First-principles data

Calculations on Pb7S4Se3 (R3m, no. 160) with PBE yield a total energy with respect to the R-3m configuration with 29% unlike-atom pairs of 0.018 meV atom⁻¹.